First-principles data

1. α-cristobalite SiO2(101) with 4.9 Si-H per nm², surface Si atom (bonded to 4 O; 1.0 Å below the surface's top heavy atom; one of 4 alike): r2SCAN on r2SCAN+rVV10 geometries Bader charge on Si in the ground state 3.23 e, Bader atomic charge q(Si) in the core-hole final state, hole charge counted 3.52 e